| formula | system | theory | remark | result |
|---|---|---|---|---|
| rearranged form of fluorinated monoclinic HfO2(-111), with F, then modified (O replaced by 2 F: 1.5 per nm²) | recoil ejection of HfF5 from the surface, outward-normal kick to the whole HfF5 group incl. shared ligands, 2 Hf-O, 1 Hf-F and 5 F-Hf bonds to the surface, Hf 3.77 Å below the highest atom, 1.31 nm² cell, 0 K, one trajectory, 13.84 eV recoil, departing fragment = kicked atoms plus ligands that stayed on them, minus any that broke away | r2SCAN molecular dynamics | may be off, as the trajectory didn't conserve energy well | restoring (binding) force on the ejecting fragment at 166.11 fs 0.35 eV/Å; restoring (binding) force on the ejecting fragment at 195.79 fs 0.94 eV/Å; restoring (binding) force on the ejecting fragment at 231.21 fs 2.15 eV/Å; restoring (binding) force on the ejecting fragment at 278.42 fs 0.25 eV/Å; restoring (binding) force on the ejecting fragment at 327.51 fs -1.80 eV/Å |
| monolayer of MoS2, then modified (S replaced by 2 O: 2.9 per nm²) | recoil ejection of MoO from the surface, kick along the outward normal to the group MoO as a whole, which has 1 Mo-S and 3 Mo-O bonds to the surface and whose Mo lies 1.53 Å below the highest atom, 1.40 nm² cell at 0 K, one trajectory after a recoil of 9.188 eV, the departing fragment being the kicked atoms with any ligands that hung on them, less any that have broken away | r2SCAN molecular dynamics | - | restoring (binding) force on the ejecting fragment at 148.9 fs 1.30 eV/Å; restoring (binding) force on the ejecting fragment at 184.9 fs 0.74 eV/Å; restoring (binding) force on the ejecting fragment at 232.89 fs -0.69 eV/Å; restoring (binding) force on the ejecting fragment at 274.89 fs 1.19 eV/Å |
| initially clean Al(100) surface with F at a coverage of 3.1 × 10¹⁴ cm⁻² | recoil ejection of AlF from the surface, 8.665 eV kick of the AlF group as a whole away from the surface along its normal, attached through 3 Al-F bonds, Al 1.62 Å below the topmost atom, 1.27 nm² cell at 0 K, one trajectory, fragment = kicked atoms with any co-departing ligands, minus dropped ones | r2SCAN molecular dynamics | - | restoring (binding) force on the ejecting fragment at 8.83 fs 5.79 eV/Å; restoring (binding) force on the ejecting fragment at 20.6 fs 6.07 eV/Å; restoring (binding) force on the ejecting fragment at 35.71 fs 5.07 eV/Å; restoring (binding) force on the ejecting fragment at 182.38 fs -4.39 eV/Å; restoring (binding) force on the ejecting fragment at 199.02 fs 4.85 eV/Å; restoring (binding) force on the ejecting fragment at 335.87 fs -0.33 eV/Å |
| ZnO(10-10) (wurtzite), bare then modified, O ⟶ 2 Cl at 4.5 nm⁻² | recoil ejection of ZnCl from the surface, outward-normal kick to the whole ZnCl group incl. shared ligands, 1 Zn-O, 2 Zn-Cl and 1 Cl-Zn bonds to the surface, Zn 1.23 Å below the highest atom, 1.34 nm² cell, 0 K, one trajectory, 9.182 eV recoil, departing fragment = kicked atoms plus ligands that stayed on them, minus any that broke away | r2SCAN molecular dynamics | may be off, as the trajectory didn't conserve energy well | restoring (binding) force on the ejecting fragment at 108.59 fs 2.73 eV/Å; restoring (binding) force on the ejecting fragment at 135.1 fs 2.55 eV/Å; restoring (binding) force on the ejecting fragment at 186.58 fs -0.50 eV/Å; restoring (binding) force on the ejecting fragment at 240.42 fs 0.52 eV/Å; restoring (binding) force on the ejecting fragment at 303.41 fs 1.35 eV/Å |